Relaxed structures from a DFT study of interstitial Zn at the Ga core of the Frank partial of vacancy type in GaAs (F-43m)

They can include metastable forms and reference structures, such as a clean host or a free molecule. Learned potentials proposed many of the starting structures, and made any amorphous part.

The defect in the dipole's cell (As308Ga308Zn), relaxed in r2SCAN:
617
Lattice="21.3215 -21.2769 -1.8854 20.0624 21.2769 1.9412 0 0 16.0337" pbc="T T T"
Ga 26.287 -11.035 0.032
As 26.292 -8.576 0.041
Ga 28.539 -7.601 0.019
As 33.079 -7.488 0.035
Ga 7.86 -6.635 0.037
Ga 35.27 -6.272 0.048
As 7.91 -4.166 0.028
As 35.273 -3.739 0.043
Ga 10.273 -3.612 -0.034
Ga 3.349 -2.954 0.025
Ga 37.632 -2.848 0.046
As 3.493 -0.469 0.038
As 37.705 -0.35 0.038
As 19.105 -18.338 0.081
Ga 21.491 -17.575 0.087
As 21.582 -15.112 0.069
Ga 23.939 -14.333 0.059
Ga 16.95 -14.087 0.07
As 23.968 -11.87 0.051
As 17.002 -11.624 0.067
Ga 19.348 -10.94 0.064
Ga 12.426 -10.393 0.072
As 19.379 -8.491 0.064
As 12.441 -7.94 0.086
Ga 21.701 -7.745 0.058
Ga 14.81 -7.384 0.058
As 21.709 -5.301 0.062
As 28.497 -5.19 0.058
As 14.842 -4.954 0.062
Ga 24.007 -4.521 0.059
Ga 17.188 -4.325 0.071
Ga 30.575 -3.933 0.07
As 24.12 -2.09 0.078
As 17.24 -1.907 0.094
Ga 19.554 -1.171 0.077
Ga 26.411 -1.239 0.052
Ga 12.698 -0.592 0.095
Ga 14.956 2.115 0.218
As 12.6 1.738 0.872
Ga 9.471 7.564 1.786
As 7.357 6.184 1.938
As 14.093 7.648 1.923
As 9.53 10.021 1.875
As 16.306 11.023 1.947
Ga 11.691 11.307 1.916
As 18.634 14.322 1.949
Ga 27.457 -14.289 2.035
As 27.471 -11.788 2.042
Ga 29.685 -10.629 2.016
As 29.76 -8.168 2.037
Ga 25.144 -7.766 2.049
As 8.953 -7.558 2.05
Ga 31.903 -6.817 2.042
As 4.501 -3.832 2.027
Ga 6.889 -3.162 2.03
Ga 34.055 -2.943 2.044
As 7.169 -0.649 2.02
As 34.071 -0.299 2.03
Ga 4.81 0.32 2.017
Ga 38.949 0.458 2.041
Ga 31.909 1.048 2.035
Ga 25.297 1.956 2.038
As 4.966 2.821 2.007
As 32.17 3.521 2.009
Ga 7.373 3.608 2.016
Ga 34.554 4.056 2.012
As 25.3 4.363 2.019
As 18.537 4.524 2.043
Ga 27.644 4.933 2.006
Ga 20.825 5.305 2.024
As 34.657 6.538 2.004
As 27.722 7.367 1.995
As 20.844 7.744 1.989
Ga 30.097 7.882 1.999
Ga 23.158 8.482 1.99
Ga 16.336 8.581 1.961
As 30.119 10.335 1.992
As 23.184 10.926 1.975
Ga 25.524 11.607 1.981
Ga 18.61 11.866 1.96
As 25.558 14.055 1.971
Ga 20.973 15.105 1.96
As 21.041 17.566 1.953
As 22.678 -18.404 2.096
Ga 17.939 -17.485 2.085
As 25.116 -15.145 2.065
As 18.061 -15.006 2.074
Ga 20.422 -14.273 2.074
As 20.476 -11.811 2.067
As 13.543 -11.328 2.065
Ga 22.812 -11.043 2.058
Ga 15.896 -10.71 2.07
As 22.836 -8.586 2.059
As 15.918 -8.26 2.073
Ga 18.266 -7.619 2.069
Ga 11.303 -6.957 2.06
As 25.136 -5.319 2.059
As 18.289 -5.183 2.075
As 11.318 -4.474 2.068
Ga 20.603 -4.45 2.068
Ga 27.388 -4.385 2.075
As 31.91 -4.312 2.061
Ga 13.727 -4.111 2.067
As 20.676 -2.014 2.073
As 27.64 -1.963 2.106
As 13.699 -1.717 2.076
Ga 22.981 -1.248 2.069
Ga 16.076 -1.075 2.083
As 22.987 1.181 2.052
As 16.256 1.315 2.094
Ga 18.522 2.095 2.064
Ga 13.995 5.255 2.127
As 11.57 4.741 2.535
As 12.744 1.499 3.387
As 10.848 6.877 3.662
Ga 29.555 -1.695 3.766
Ga 12.9 8.265 3.908
As 12.896 10.694 3.927
As 15.147 14.245 3.939
As 17.498 17.6 3.94
As 19.966 20.879 3.942
Ga 26.274 -11.038 4.048
As 12.443 -7.931 4.041
Ga 28.517 -7.585 4.035
As 33.084 -7.488 4.045
As 35.284 -3.738 4.045
Ga 3.35 -2.957 4.023
Ga 26.31 -1.253 4.022
As 3.499 -0.473 3.995
As 37.713 -0.351 4.045
Ga 1.161 0.4 3.989
As 30.531 0.504 3.996
Ga 35.366 0.519 4.022
Ga 15.041 2.109 4.03
As 8.552 2.615 4.044
As 35.62 3.054 4.018
Ga 3.747 3.654 3.992
As 28.731 4.113 4.027
As 21.912 4.456 4.036
Ga 31.115 4.497 4.022
Ga 24.218 5.198 4.037
Ga 17.432 5.345 4.046
As 31.204 6.953 4.007
Ga 33.57 7.49 4.011
As 24.268 7.627 3.995
As 17.438 7.778 3.985
Ga 26.608 8.28 3.979
Ga 19.734 8.586 3.995
As 26.638 10.714 3.979
As 19.746 11.035 3.971
Ga 29.01 11.26 3.993
Ga 15.13 11.766 3.95
Ga 22.072 11.798 3.977
As 22.116 14.255 3.967
Ga 24.469 14.971 3.977
Ga 17.464 15.13 3.951
Ga 19.867 18.401 3.951
As 19.108 -18.339 4.092
Ga 21.494 -17.579 4.101
As 21.58 -15.116 4.081
Ga 23.936 -14.339 4.073
Ga 16.941 -14.102 4.075
As 23.96 -11.874 4.064
As 16.997 -11.637 4.071
Ga 19.343 -10.948 4.071
Ga 12.431 -10.384 4.053
As 26.282 -8.579 4.053
As 19.374 -8.499 4.071
Ga 21.696 -7.755 4.064
Ga 14.807 -7.365 4.083
Ga 7.852 -6.629 4.053
Ga 35.277 -6.269 4.054
As 21.699 -5.312 4.071
As 28.51 -5.189 4.061
As 14.831 -4.929 4.094
Ga 23.996 -4.54 4.064
Ga 17.182 -4.323 4.079
As 7.895 -4.157 4.059
Ga 30.558 -3.861 4.05
Ga 37.64 -2.848 4.057
As 24.049 -2.109 4.098
As 17.233 -1.905 4.07
Ga 19.543 -1.163 4.062
Ga 12.704 -0.785 4.136
Ga 8.243 0.114 4.146
As 26.377 1.135 4.054
As 19.558 1.267 4.095
Ga 21.858 2.022 4.054
As 15.171 4.501 4.088
Ga 10.263 -3.637 4.174
Ga 11.026 3.09 4.251
As 10.348 -1.219 4.815
Ga 28.6 1.816 4.771
Ga 9.558 7.321 5.786
As 9.598 9.868 5.833
As 7.345 6.146 5.901
As 13.996 7.514 5.94
Ga 11.689 11.293 5.927
Ga 27.492 -14.311 6.048
As 27.487 -11.806 6.038
Ga 29.717 -10.677 5.959
As 29.776 -8.2 6.007
Ga 31.893 -6.795 6.031
As 31.895 -4.279 6.043
As 4.464 -3.846 6.037
Ga 34.072 -2.951 6.048
As 27.724 -1.952 6.028
As 34.128 -0.332 6.032
Ga 4.662 0.341 6.026
Ga 38.965 0.456 6.049
Ga 31.934 0.878 5.996
Ga 25.215 1.922 6.04
As 4.949 2.823 5.996
As 32.153 3.419 6.001
Ga 7.373 3.6 6.016
Ga 34.526 4.028 6.017
As 25.335 4.349 6.023
Ga 27.666 5.06 6.01
Ga 20.808 5.294 6.043
As 34.646 6.516 6.016
As 27.707 7.459 6.001
As 20.856 7.736 5.996
Ga 30.099 7.896 6.003
Ga 16.249 8.512 5.98
Ga 23.167 8.483 5.999
As 30.126 10.347 5.999
As 23.185 10.925 5.984
As 16.283 10.976 5.96
Ga 25.528 11.588 5.99
Ga 18.59 11.843 5.971
As 25.557 14.042 5.984
As 18.625 14.307 5.958
Ga 20.967 15.097 5.966
As 21.039 17.56 5.955
As 22.69 -18.403 6.109
Ga 17.937 -17.484 6.091
As 25.134 -15.147 6.073
As 18.058 -15.005 6.083
Ga 20.418 -14.272 6.082
As 20.474 -11.81 6.076
As 13.531 -11.309 6.071
Ga 22.809 -11.04 6.068
Ga 15.893 -10.725 6.075
As 22.836 -8.582 6.068
As 15.917 -8.282 6.075
Ga 25.145 -7.76 6.057
As 8.967 -7.565 6.055
Ga 18.261 -7.626 6.076
Ga 11.352 -7.086 6.073
As 25.146 -5.31 6.063
As 18.278 -5.193 6.081
As 11.404 -4.659 6.082
Ga 20.589 -4.458 6.073
Ga 27.406 -4.382 6.061
Ga 13.74 -4.007 6.101
Ga 6.831 -3.163 6.06
As 20.622 -2.024 6.081
As 13.85 -1.564 6.145
Ga 22.92 -1.254 6.081
Ga 16.199 -1.033 6.094
As 6.919 -0.633 6.081
As 22.935 1.173 6.059
As 16.055 1.368 6.137
Ga 18.387 2.11 6.084
As 18.508 4.536 6.071
Ga 13.899 5.067 6.075
As 12.106 3.427 6.385
Ga 28.606 1.827 7.246
As 10.377 -1.183 7.342
Ga 29.595 -1.707 7.779
As 10.703 6.857 7.844
Ga 12.832 8.189 7.936
As 12.879 10.649 7.935
As 15.144 14.24 7.948
As 17.506 17.599 7.948
As 19.996 20.882 7.95
Ga 26.286 -11.039 8.046
Ga 28.541 -7.621 8.023
As 33.074 -7.466 8.041
As 7.91 -4.165 8.045
Ga 10.273 -3.613 7.983
Ga 3.35 -2.953 8.043
Ga 26.33 -1.225 7.956
Ga 8.329 0.21 7.962
Ga 1.159 0.401 8.03
As 30.541 0.504 8.002
Ga 35.371 0.52 8.039
As 26.396 1.154 8.025
As 8.582 2.822 8.044
As 35.619 3.051 8.022
Ga 3.767 3.654 8.002
As 28.733 4.12 7.996
As 21.92 4.453 8.043
Ga 31.119 4.491 7.985
Ga 24.225 5.192 8.015
As 31.205 6.949 8.001
Ga 33.567 7.502 8.013
As 24.266 7.623 8.009
As 17.447 7.778 7.981
Ga 26.606 8.274 8.023
Ga 19.74 8.584 7.99
As 26.634 10.708 8.004
As 19.747 11.032 7.977
Ga 29.004 11.258 8.001
Ga 15.111 11.752 7.955
Ga 22.071 11.794 7.985
As 22.107 14.249 7.975
Ga 24.456 14.961 7.981
Ga 17.463 15.127 7.959
Ga 19.878 18.404 7.959
As 19.105 -18.338 8.098
Ga 21.492 -17.576 8.104
As 21.581 -15.113 8.085
Ga 23.939 -14.335 8.074
Ga 16.947 -14.092 8.087
As 23.967 -11.872 8.067
As 16.999 -11.629 8.083
Ga 19.345 -10.944 8.08
Ga 12.425 -10.395 8.087
As 26.289 -8.582 8.054
As 19.374 -8.495 8.08
As 12.44 -7.942 8.102
Ga 21.696 -7.751 8.072
Ga 14.809 -7.385 8.074
Ga 7.86 -6.634 8.055
Ga 35.275 -6.267 8.064
As 21.697 -5.307 8.075
As 28.513 -5.213 8.051
As 14.841 -4.955 8.079
Ga 23.994 -4.537 8.058
Ga 17.186 -4.326 8.088
Ga 30.562 -3.895 8.055
As 35.287 -3.737 8.056
Ga 37.644 -2.849 8.064
As 24.072 -2.103 8.062
As 17.233 -1.908 8.116
Ga 19.544 -1.17 8.103
Ga 12.698 -0.593 8.114
As 3.494 -0.469 8.055
As 37.717 -0.353 8.054
As 19.563 1.26 8.06
Ga 21.861 2.019 8.063
As 15.114 4.514 8.118
Ga 17.388 5.347 8.08
Ga 14.956 2.112 8.237
Ga 10.729 4.352 8.16
As 12.6 1.738 8.891
Ga 9.472 7.565 9.805
As 14.097 7.642 9.938
As 9.531 10.023 9.896
Ga 11.687 11.321 9.925
Ga 29.683 -10.627 10.036
Ga 27.363 -4.437 10.042
As 31.912 -4.293 10.043
As 4.501 -3.832 10.044
Ga 6.889 -3.162 10.047
As 27.513 -2.007 9.997
As 7.169 -0.649 10.038
As 34.091 -0.303 10.039
Ga 4.81 0.321 10.034
Ga 31.931 1.022 9.996
Ga 25.3 1.943 10.049
As 4.966 2.821 10.024
As 32.165 3.503 10.001
Ga 7.373 3.609 10.033
Ga 34.55 4.047 10.022
As 25.302 4.353 10.035
Ga 27.646 4.923 10.025
Ga 20.825 5.304 10.045
As 7.357 6.184 9.956
As 34.653 6.531 10.018
As 27.722 7.359 10.01
As 20.844 7.744 10.008
Ga 30.096 7.878 10.005
Ga 23.157 8.481 10.01
Ga 16.338 8.58 9.978
As 30.118 10.333 10.004
As 23.184 10.925 9.994
As 16.308 11.022 9.964
Ga 25.523 11.608 9.997
Ga 18.612 11.866 9.977
As 25.558 14.056 9.988
As 18.635 14.322 9.967
Ga 20.975 15.106 9.978
As 21.041 17.566 9.971
As 22.677 -18.404 10.114
Ga 17.939 -17.484 10.101
As 25.116 -15.145 10.082
As 18.062 -15.005 10.091
Ga 20.423 -14.274 10.09
Ga 27.457 -14.288 10.052
As 20.475 -11.812 10.083
As 27.47 -11.786 10.059
As 13.544 -11.324 10.08
Ga 22.81 -11.047 10.074
Ga 15.898 -10.707 10.086
As 22.83 -8.592 10.074
As 15.919 -8.258 10.09
As 29.755 -8.162 10.053
Ga 25.138 -7.781 10.062
As 8.953 -7.56 10.066
Ga 18.267 -7.617 10.085
Ga 11.303 -6.957 10.077
Ga 31.895 -6.815 10.051
As 25.111 -5.336 10.065
As 18.291 -5.182 10.092
As 11.319 -4.475 10.085
Ga 20.604 -4.449 10.085
Ga 13.728 -4.111 10.084
Ga 34.071 -2.936 10.052
As 20.687 -2.014 10.09
As 13.701 -1.717 10.096
Ga 22.996 -1.248 10.088
Ga 16.078 -1.076 10.107
Ga 38.951 0.459 10.06
As 22.988 1.179 10.066
As 16.256 1.314 10.114
Ga 18.523 2.094 10.086
As 18.537 4.524 10.063
Ga 13.995 5.251 10.143
As 11.57 4.74 10.552
Zn 29.624 -1.625 11.042
As 12.744 1.498 11.406
As 10.849 6.876 11.679
Ga 12.9 8.264 11.917
As 12.897 10.694 11.931
As 33.086 -7.503 12.044
Ga 30.55 -3.861 12.016
Ga 3.35 -2.957 12.041
As 3.498 -0.473 12.013
Ga 1.16 0.4 12.007
As 30.56 0.541 11.994
Ga 15.041 2.109 12.049
As 35.619 3.06 12.035
Ga 3.746 3.655 12.01
As 28.739 4.106 12.045
Ga 31.12 4.51 12.017
As 31.206 6.961 12.012
Ga 33.574 7.495 12.024
As 24.271 7.62 12.012
As 17.438 7.779 12.003
Ga 26.608 8.28 11.992
Ga 19.734 8.587 12.013
As 26.638 10.714 11.994
As 19.747 11.035 11.989
Ga 29.01 11.258 12.007
Ga 15.131 11.766 11.965
Ga 22.073 11.798 11.995
As 15.149 14.245 11.955
As 22.117 14.255 11.984
Ga 24.47 14.972 11.994
Ga 17.465 15.13 11.968
As 17.5 17.6 11.961
Ga 19.869 18.402 11.97
As 19.967 20.879 11.96
As 19.106 -18.338 12.11
Ga 21.493 -17.578 12.118
As 21.581 -15.114 12.098
Ga 23.937 -14.336 12.09
Ga 16.955 -14.086 12.093
As 23.962 -11.87 12.081
As 17.005 -11.624 12.088
Ga 26.277 -11.029 12.065
Ga 19.35 -10.94 12.088
Ga 12.433 -10.382 12.07
As 26.288 -8.566 12.07
As 19.38 -8.492 12.088
As 12.444 -7.928 12.058
Ga 21.702 -7.75 12.082
Ga 28.522 -7.553 12.05
Ga 14.81 -7.363 12.1
Ga 7.853 -6.631 12.07
Ga 35.273 -6.274 12.068
As 21.707 -5.306 12.087
As 28.482 -5.142 12.071
As 14.835 -4.927 12.112
Ga 24.005 -4.532 12.082
Ga 17.186 -4.321 12.098
As 7.895 -4.159 12.076
As 35.276 -3.739 12.062
Ga 37.634 -2.848 12.075
As 24.106 -2.102 12.099
As 17.246 -1.904 12.09
Ga 26.394 -1.265 12.105
Ga 19.561 -1.166 12.086
As 37.709 -0.35 12.063
Ga 35.363 0.524 12.05
As 26.391 1.123 12.061
As 19.564 1.265 12.114
Ga 21.865 2.017 12.074
As 8.551 2.615 12.061
As 15.171 4.501 12.105
As 21.916 4.452 12.054
Ga 24.224 5.188 12.055
Ga 17.431 5.346 12.064
Ga 10.263 -3.637 12.191
Ga 12.703 -0.786 12.154
Ga 8.243 0.114 12.163
Ga 11.026 3.09 12.268
As 10.347 -1.219 12.832
Ga 28.596 1.812 12.812
Ga 30.52 -1.691 13.354
Ga 9.557 7.322 13.803
As 7.345 6.147 13.918
As 9.595 9.869 13.851
Ga 11.692 11.284 13.931
Ga 29.707 -10.676 13.975
As 29.759 -8.202 14.027
Ga 31.896 -6.868 14.047
As 34.112 -0.329 14.05
Ga 4.662 0.341 14.043
Ga 31.977 1.011 14.049
As 4.949 2.823 14.013
As 32.178 3.514 14.017
Ga 7.373 3.6 14.033
Ga 34.554 4.065 14.036
As 25.345 4.336 14.04
Ga 27.671 5.067 14.022
As 34.661 6.543 14.033
As 13.994 7.517 13.954
As 27.708 7.464 14.014
As 20.856 7.735 14.013
Ga 30.101 7.897 14.018
Ga 16.248 8.513 13.996
Ga 23.168 8.481 14.014
As 30.128 10.348 14.014
As 23.186 10.923 14
As 16.281 10.977 13.976
Ga 25.529 11.588 14.006
Ga 18.589 11.844 13.988
As 25.558 14.041 14.001
As 18.624 14.307 13.976
Ga 20.966 15.098 13.984
As 21.039 17.561 13.974
As 22.689 -18.403 14.126
Ga 17.936 -17.482 14.109
As 25.133 -15.147 14.091
As 18.06 -15.001 14.1
Ga 20.42 -14.271 14.099
Ga 27.49 -14.312 14.065
As 20.476 -11.808 14.093
As 27.483 -11.806 14.056
As 13.536 -11.3 14.089
Ga 22.81 -11.038 14.085
Ga 15.898 -10.718 14.093
As 22.837 -8.581 14.086
As 15.922 -8.276 14.092
Ga 25.145 -7.76 14.077
As 8.968 -7.567 14.072
Ga 18.266 -7.621 14.094
Ga 11.353 -7.085 14.09
As 25.139 -5.312 14.086
As 18.288 -5.188 14.099
As 11.405 -4.658 14.099
Ga 20.6 -4.455 14.093
Ga 27.389 -4.371 14.1
As 31.888 -4.382 14.054
Ga 13.741 -4.007 14.118
As 4.465 -3.847 14.053
Ga 6.831 -3.163 14.077
Ga 34.044 -2.978 14.066
As 20.662 -2.022 14.1
As 27.691 -1.959 14.115
Ga 22.978 -1.263 14.105
Ga 16.202 -1.033 14.109
As 6.919 -0.634 14.098
Ga 38.959 0.457 14.069
As 22.947 1.166 14.076
Ga 25.231 1.903 14.061
Ga 18.39 2.109 14.101
As 18.509 4.535 14.088
Ga 13.898 5.07 14.091
Ga 20.809 5.292 14.059
As 13.852 -1.564 14.161
As 16.057 1.369 14.154
As 12.106 3.429 14.402
Ga 28.596 1.843 15.289
As 10.377 -1.183 15.358
Ga 29.937 -1.652 15.728
As 10.704 6.857 15.86
As 12.876 10.651 15.949
Ga 8.329 0.21 15.978
Ga 1.158 0.401 16.046
As 35.617 3.058 16.041
Ga 3.766 3.654 16.019
As 28.738 4.142 16.011
Ga 31.125 4.516 16.023
Ga 24.228 5.19 16.026
As 31.209 6.968 16.026
Ga 33.572 7.513 16.033
As 24.268 7.621 16.023
As 17.446 7.779 15.997
Ga 12.832 8.191 15.951
Ga 26.607 8.275 16.039
Ga 19.74 8.584 16.006
As 26.635 10.709 16.021
As 19.747 11.032 15.993
Ga 29.005 11.256 16.018
Ga 15.108 11.752 15.971
Ga 22.071 11.794 16.001
As 15.14 14.24 15.964
As 22.107 14.248 15.991
Ga 24.456 14.961 15.998
Ga 17.46 15.128 15.975
As 17.5 17.601 15.967
Ga 19.874 18.405 15.976
As 19.992 20.882 15.967
Ga 35.356 0.522 16.063
As 30.577 0.622 16.054
As 26.398 1.147 16.063
As 19.568 1.26 16.074
Ga 21.867 2.016 16.078
As 8.582 2.822 16.061
As 15.112 4.517 16.134
As 21.923 4.451 16.057
Ga 17.387 5.348 16.096
Ga 10.729 4.352 16.177
